| Compound | System | Theory | Remark | Desorption energy of the gas-phase product [eV] |
|---|---|---|---|---|
| SiO₂ (amorphous, OH surface density 4.1/nm²) | etch step (*O)SiF3 + PF3(g) → *OPF2 + SiF4(g) (PF3 breaking the last Si-O back bond; once the site has reacted with 2 HF), Si site with initial Si-F bond lengths of 1.56, 1.57 and 1.57 Å and Si-O of 1.60 Å, cleavage of the 1.60 Å bond, 1.45 nm² surface cell | HSE06-D3(BJ)//r2SCAN+rVV10 with a ωB97M-V cluster correction | not checked against measurements; a better way to the gas may need less; one patch of a glass that a learned potential made; one site of one small amorphous model; the surface is metastable, as it has a lower form | 0.27 |